hydroxylated α-Al2O3 (0001) facet with bridge-bonded OH at a surface concentration of 15.3/nm², F atom (bonded to Al; one of 3 alike) of intact adsorbed AlF3, adsorbed at an areal density of 0.73/nm²
functional: PBEsol ΔSCF on r2SCAN+rVV10 geometries
remark: its lab check passed, but had no case like this
F 1s binding energy (referenced to the vacuum level of the adsorbate-free surface, calibrated to one measured line): 689.99 eV